First-principles data

Q: What does DFT (PBEsol) give for Ge3Sn (space group P-3m1)?
A: The ΔHf is 0.05 eV per atom.

Q: What does DFT-LDA give for MnAg₃S₄ (space group No. 121)?
A: The electronic density of states near the Fermi level (within about 0.4 eV) is 0.445 states/eV per atom, the spin polarization ratio near the Fermi energy is 31.50 % and the largest local magnetic moment (spin contribution) is 1.721 μ_B.

Q: What does HSE06 hybrid DFT give for Mg5PdSn (space group P4/mmm)?
A: The ΔHf is -0.39 eV per atom.

Task: estimate the DFT (PBEsol) result for calcium gallium sulfide (space group No. 66).
Answer: orientationally averaged electronic relative permittivity εr,∞ 6.018 and zero-frequency electronic refractive index (directional average) 2.453

Q: What does DFT (PBEsol) give for Ga2GeS (space group I-42d)?
A: The single-crystal elastic constant C33 is 95.79 GPa, the single-crystal elastic constant C44 is 44.45 GPa, the Poisson's ratio (Voigt–Reuss–Hill average) is 0.265, the longitudinal sound velocity vl (polycrystalline) is 4.837 km/s, the transverse wave speed cT in a polycrystalline solid is 2.736 km/s and the elastic Debye temperature θD is 323.8 K.

Task: estimate the PET-OMat-S (machine-learned potential) result for Cu₂CrInO₄ (space group No. 12) (remark: not the ground state).
Answer: isotropic shear modulus μ (Hill approximation) 35.85 GPa, Young's modulus (Voigt–Reuss–Hill average) 98.71 GPa, highest Gamma-point phonon wavenumber of the calculated cell 691.9 cm-1, Poisson's ratio (Voigt–Reuss–Hill average) 0.377, longitudinal sound velocity vl (polycrystalline) 5.596 km/s and transverse wave speed cT in a polycrystalline solid 2.490 km/s

Q: What does r2SCAN+rVV10 give for AuCrSe₂ (space group No. 160) (remark: doubtful: the gap is so narrow that the bands may be inverted)?
A: The electron band mass is 0.32 mₑ.

Q: What does r2SCAN meta-GGA give for TaNbMo (space group No. 74) (at the lattice parameters of ZrNbMo)?
A: The nearest-neighbor distance averaged over all atoms is 2.858 Å and the average Ta-site bond length (16 nearest neighbors) is 3.237 Å.

Task: estimate the r2SCAN meta-GGA result for Ba₄PdP (space group No. 10).
Answer: theoretical density 3.864 g/cc, nearest-neighbor distance averaged over all atoms 3.157 Å and mean nearest-neighbour (NN) distance of palladium for a coordination number of 6 3.203 Å

Task: estimate the HSE12s result for YTiCu2 (space group P4/mmm).
Answer: theoretical bandgap energy 0.00 eV

Task: estimate the r2SCAN+SOC result for SrYSi (space group I4/mmm).
Answer: theoretical bandgap energy 0.00 eV

Task: estimate the MS0 result for SnPd₂Cu (space group No. 225).
Answer: atomic volume 15.0 A^3/atom

Task: estimate the TM result for HfNbW₂C₄ (space group No. 65).
Answer: atomic volume 10.9 A^3/atom

Task: estimate the r2SCAN meta-GGA result for ZnBr₃ (space group No. 5).
Answer: transverse wave speed cT in a polycrystalline solid 1.114 km/s and elastic Debye temperature θD 114.1 K

Task: estimate the DFT-LDA result for K4SiGeP4 (space group I222).
Answer: hole effective mass mh* harmonically averaged over directions 0.820 mₑ

Q: What does PET-MAD-S 1.6 (machine-learned potential) give for SrYAgSe3 (space group Cmcm)?
A: The ΔHf is -1.75 eV per atom.